First-principles data

RuSi (space group Pm-3m), Br trapped at a vacancy of Si, Br next to 8 Ru and 6 Si, including the vacancy's formation, Br taken from HBr with release of H2, removed Si referred to the pure element
functional: r2SCAN
remark: not checked against measurements
solution energy (without zero-point energy): 5.86 eV
solution energy (with zero-point energy): 5.86 eV